Computed values

With r2SCAN+D3(BJ), we obtain for a two-dimensional (2D) nanosheet of Bi2BaF12 (No. 2) (1 layer) (remark: doubtful) a hole mass (harmonic mean over directions) of 6.924 m_e.